DFT results

- 4-atom Mo cluster on hydroxylated α-Al2O3(0001), with 15.3 bridging OH per nm², lowest form found, unreacted with the surface: rev-vdW-DF2 (remark: the same calculation in r2SCAN+rVV10 missed its lab check; rests on an intact structure that is metastable against reacting with the surface) binding energy per atom against isolated adatoms (positive if bound) 2.88 eV, energy to detach one atom as an isolated adatom 3.95 eV